pyrochlore O7Pr2Sn2 by r²SCAN → zz component of the Sn electric-field-gradient tensor in its principal axis system 6.20 ×10²¹ V/m², η_Q(Sn) 0.00
Ca2Pd3Ge4Si (P-4m2) by r²SCAN → zz component of the Ca electric-field-gradient tensor in its principal axis system 1.81 ×10²¹ V/m², η_Q(Ca) 0.14, Ca quadrupolar coupling constant C_Q (absolute value) 1.79 MHz, maximum calcium nuclear quadrupole resonance (NQR) frequency 0.382 MHz, zz component of the Si electric-field-gradient tensor in its principal axis system -2.79 ×10²¹ V/m², η_Q(Si) 0.00
GaLa2Ru2 (C2/c, no. 15) by r²SCAN → zz component of the La electric-field-gradient tensor in its principal axis system 15.5 ×10²¹ V/m², η_Q(La) 0.97, La quadrupolar coupling constant C_Q (absolute value) 77.2 MHz, maximum lanthanum nuclear quadrupole resonance (NQR) frequency 14.9 MHz, zz component of the Ru electric-field-gradient tensor in its principal axis system -12.0 ×10²¹ V/m², η_Q(Ru) 0.76
C14 Os2Y by r²SCAN → zz component of the Y electric-field-gradient tensor in its principal axis system -0.65 ×10²¹ V/m², η_Q(Y) 0.00
CoNi2Se2 (Ibam, no. 72) by r²SCAN → zz component of the Ni electric-field-gradient tensor in its principal axis system -2.52 ×10²¹ V/m², η_Q(Ni) 0.81, Ni quadrupolar coupling constant C_Q (absolute value) 9.87 MHz, maximum nickel nuclear quadrupole resonance (NQR) frequency 5.44 MHz, zz component of the Co electric-field-gradient tensor in its principal axis system 2.06 ×10²¹ V/m², η_Q(Co) 0.20
CuIn2MnSe4 (I-42m, no. 121) by r2SCAN+rVV10 → zz component of the Se electric-field-gradient tensor in its principal axis system -11.7 ×10²¹ V/m², η_Q(Se) 0.89
AsSnTi (P4/nmm, no. 129) by r²SCAN → zz component of the As electric-field-gradient tensor in its principal axis system 6.88 ×10²¹ V/m², η_Q(As) 0.00, As quadrupolar coupling constant C_Q (absolute value) 51.8 MHz, maximum arsenic nuclear quadrupole resonance (NQR) frequency 25.9 MHz
Rh2Si3Zr3 (Cmcm, no. 63) by r²SCAN → zz component of the Rh electric-field-gradient tensor in its principal axis system -2.25 ×10²¹ V/m², η_Q(Rh) 0.63
Ge13Nd3Rh4 (Pm-3n, no. 223) by r²SCAN → zz component of the Rh electric-field-gradient tensor in its principal axis system 3.89 ×10²¹ V/m², η_Q(Rh) 0.00
Ca2Pt2Sc (C2/c, no. 15) by r²SCAN → zz component of the Ca electric-field-gradient tensor in its principal axis system -2.24 ×10²¹ V/m², η_Q(Ca) 0.75, Ca quadrupolar coupling constant C_Q (absolute value) 2.21 MHz, maximum calcium nuclear quadrupole resonance (NQR) frequency 0.445 MHz, zz component of the Sc electric-field-gradient tensor in its principal axis system -5.04 ×10²¹ V/m², η_Q(Sc) 0.79
La3Ir3Si2 (Pnma) by r²SCAN → zz component of the Si electric-field-gradient tensor in its principal axis system -2.22 ×10²¹ V/m², η_Q(Si) 0.68
Ga3Mg4Ni (Pmm2, no. 25) by r²SCAN → zz component of the Ni electric-field-gradient tensor in its principal axis system -0.73 ×10²¹ V/m², η_Q(Ni) 0.78, Ni quadrupolar coupling constant C_Q (absolute value) 2.84 MHz, maximum nickel nuclear quadrupole resonance (NQR) frequency 1.56 MHz
In5Mg2 (I4/mmm, no. 139) by r²SCAN → zz component of the Mg electric-field-gradient tensor in its principal axis system -0.20 ×10²¹ V/m², η_Q(Mg) 0.39, Mg quadrupolar coupling constant C_Q (absolute value) 0.964 MHz, maximum magnesium nuclear quadrupole resonance (NQR) frequency 0.281 MHz
CuInRuSc (Pmmm, no. 47) by r²SCAN → zz component of the In electric-field-gradient tensor in its principal axis system -13.0 ×10²¹ V/m², η_Q(In) 0.38, In quadrupolar coupling constant C_Q (absolute value) 243 MHz, maximum indium nuclear quadrupole resonance (NQR) frequency 40.0 MHz
LaFeRu (Imma) by r²SCAN → zz component of the Ru electric-field-gradient tensor in its principal axis system -9.01 ×10²¹ V/m², η_Q(Ru) 0.55, Ru quadrupolar coupling constant C_Q (absolute value) 100 MHz, maximum ruthenium nuclear quadrupole resonance (NQR) frequency 28.6 MHz
BFeH5NO9P2 (P2_1/c, no. 14) by r2SCAN+U → zz component of the B electric-field-gradient tensor in its principal axis system -0.22 ×10²¹ V/m², η_Q(B) 0.52, B quadrupolar coupling constant C_Q (absolute value) 0.220 MHz, maximum boron nuclear quadrupole resonance (NQR) frequency 0.115 MHz
AgEuS3Sc (C2/m, no. 12) by r²SCAN → zz component of the Sc electric-field-gradient tensor in its principal axis system 0.77 ×10²¹ V/m², η_Q(Sc) 0.27, Sc quadrupolar coupling constant C_Q (absolute value) 4.09 MHz, maximum scandium nuclear quadrupole resonance (NQR) frequency 0.870 MHz
K2Zn4Mn2Si4O15 (Imm2) by r2SCAN+U → zz component of the K electric-field-gradient tensor in its principal axis system -2.67 ×10²¹ V/m², η_Q(K) 0.46, K quadrupolar coupling constant C_Q (absolute value) 3.90 MHz, maximum potassium nuclear quadrupole resonance (NQR) frequency 2.02 MHz, zz component of the Zn electric-field-gradient tensor in its principal axis system -4.14 ×10²¹ V/m², η_Q(Zn) 0.41
CoNi4W (C2/m, no. 12) by r²SCAN → zz component of the W electric-field-gradient tensor in its principal axis system 8.57 ×10²¹ V/m², η_Q(W) 0.78, zz component of the Co electric-field-gradient tensor in its principal axis system 2.62 ×10²¹ V/m², η_Q(Co) 0.54, Co quadrupolar coupling constant C_Q (absolute value) 26.6 MHz, maximum cobalt nuclear quadrupole resonance (NQR) frequency 5.53 MHz
GaOSc3 (C2/m, no. 12) by r²SCAN → zz component of the Ga electric-field-gradient tensor in its principal axis system 2.20 ×10²¹ V/m², η_Q(Ga) 0.21, Ga quadrupolar coupling constant C_Q (absolute value) 9.10 MHz, maximum gallium nuclear quadrupole resonance (NQR) frequency 4.58 MHz, zz component of the O electric-field-gradient tensor in its principal axis system 3.26 ×10²¹ V/m², η_Q(O) 0.27
NbSbSn (Fmmm, no. 69) by r²SCAN → zz component of the Nb electric-field-gradient tensor in its principal axis system -6.13 ×10²¹ V/m², η_Q(Nb) 0.51, Nb quadrupolar coupling constant C_Q (absolute value) 47.4 MHz, maximum niobium nuclear quadrupole resonance (NQR) frequency 7.74 MHz, zz component of the Sn electric-field-gradient tensor in its principal axis system -17.4 ×10²¹ V/m², η_Q(Sn) 0.75
B4O12Sc3Tl (R32, no. 155) by r²SCAN → zz component of the Tl electric-field-gradient tensor in its principal axis system -5.42 ×10²¹ V/m², η_Q(Tl) 0.00, zz component of the Sc electric-field-gradient tensor in its principal axis system -1.99 ×10²¹ V/m², η_Q(Sc) 0.38, Sc quadrupolar coupling constant C_Q (absolute value) 10.6 MHz, maximum scandium nuclear quadrupole resonance (NQR) frequency 2.23 MHz
CuMg3Y2 (P6_3/mmc, no. 194) by r²SCAN → zz component of the Y electric-field-gradient tensor in its principal axis system 1.44 ×10²¹ V/m², η_Q(Y) 0.00, zz component of the Mg electric-field-gradient tensor in its principal axis system 0.45 ×10²¹ V/m², η_Q(Mg) 0.23, Mg quadrupolar coupling constant C_Q (absolute value) 2.16 MHz, maximum magnesium nuclear quadrupole resonance (NQR) frequency 0.642 MHz
FSbSe (P3m1, no. 156) by r2SCAN+rVV10 → zz component of the Sb electric-field-gradient tensor in its principal axis system -14.8 ×10²¹ V/m², η_Q(Sb) 0.00, Sb quadrupolar coupling constant C_Q (absolute value) 195 MHz, maximum antimony nuclear quadrupole resonance (NQR) frequency 58.5 MHz, zz component of the Se electric-field-gradient tensor in its principal axis system -9.80 ×10²¹ V/m², η_Q(Se) 0.00
C8H5Br2NO4 (P2_1/c, no. 14) by r2SCAN+rVV10 → zz component of the N electric-field-gradient tensor in its principal axis system -2.20 ×10²¹ V/m², η_Q(N) 0.21, N quadrupolar coupling constant C_Q (absolute value) 1.09 MHz, maximum nitrogen nuclear quadrupole resonance (NQR) frequency 0.872 MHz
K2Ga2As2O7 (P-3m1) by r²SCAN → zz component of the K electric-field-gradient tensor in its principal axis system 1.09 ×10²¹ V/m², η_Q(K) 0.00, K quadrupolar coupling constant C_Q (absolute value) 1.58 MHz, maximum potassium nuclear quadrupole resonance (NQR) frequency 0.792 MHz, zz component of the Ga electric-field-gradient tensor in its principal axis system -3.46 ×10²¹ V/m², η_Q(Ga) 0.00
Co2Y2Zn (Immm, no. 71) by r²SCAN → zz component of the Y electric-field-gradient tensor in its principal axis system 7.19 ×10²¹ V/m², η_Q(Y) 0.71, zz component of the Co electric-field-gradient tensor in its principal axis system -3.43 ×10²¹ V/m², η_Q(Co) 0.65, Co quadrupolar coupling constant C_Q (absolute value) 34.9 MHz, maximum cobalt nuclear quadrupole resonance (NQR) frequency 7.14 MHz
Br2Cl6Ga2Mg (P-3, no. 147) by r2SCAN+rVV10 → zz component of the Cl electric-field-gradient tensor in its principal axis system 16.7 ×10²¹ V/m², η_Q(Cl) 0.39, Cl quadrupolar coupling constant C_Q (absolute value) 33.0 MHz, maximum chlorine nuclear quadrupole resonance (NQR) frequency 16.9 MHz
CsHgS2Tl (P2/c, no. 13) by r2SCAN+rVV10 → zz component of the Cs electric-field-gradient tensor in its principal axis system 4.51 ×10²¹ V/m², η_Q(Cs) 0.70, Cs quadrupolar coupling constant C_Q (absolute value) 0.374 MHz, maximum cesium nuclear quadrupole resonance (NQR) frequency 0.076 MHz, zz component of the Tl electric-field-gradient tensor in its principal axis system 30.7 ×10²¹ V/m², η_Q(Tl) 0.44
C7Cr2Sc5 (Cmmm, no. 65) by r²SCAN → zz component of the Cr electric-field-gradient tensor in its principal axis system -7.40 ×10²¹ V/m², η_Q(Cr) 0.79, Cr quadrupolar coupling constant C_Q (absolute value) 26.8 MHz, maximum chromium nuclear quadrupole resonance (NQR) frequency 14.8 MHz
Nb2Si6Ta (C222, no. 21) by r²SCAN → zz component of the Ta electric-field-gradient tensor in its principal axis system 6.94 ×10²¹ V/m², η_Q(Ta) 0.73, Ta quadrupolar coupling constant C_Q (absolute value) 532 MHz, maximum tantalum nuclear quadrupole resonance (NQR) frequency 108 MHz, zz component of the Nb electric-field-gradient tensor in its principal axis system -2.55 ×10²¹ V/m², η_Q(Nb) 0.99
YCu2Al (P63/mmc) by r²SCAN → zz component of the Al electric-field-gradient tensor in its principal axis system 3.20 ×10²¹ V/m², η_Q(Al) 0.00, Al quadrupolar coupling constant C_Q (absolute value) 11.3 MHz, maximum aluminum nuclear quadrupole resonance (NQR) frequency 3.40 MHz